With DFT-r2SCAN, we obtain for La2Au4GaGe3 (P-4m2, no. 115) a maximum ρλ over the transport axes of 24.5 ×10⁻¹⁶ Ω m².